tetragonal AgCuAl₄ (P4/mmm, No. 123)
functional: MACE-MPA-0 (machine-learned potential)
remark: without LO-TO splitting
ω_max(Γ): 291 cm⁻¹

orthorhombic MnFeNi₂P₂ (Pmn2₁, No. 31), uniaxial strain ∥ [100]: +2%, transverse dimensions constant
functional: DFT-PBE
total magnetic moment per atom: 0.54 μB/atom

orthorhombic TaNbWC₃ (Imm2, No. 44)
functional: DFT-PBE
near-Fermi-level density of states (DOS, window half-width ≈ 0.2 eV): 0.391 states/eV per atom

Cs2PbSnI6 (P4/m)
functional: PBEsol+D3(BJ)
remark: doubtful: it includes the strain energy of another functional's geometry
formation energy: -1.31 eV per atom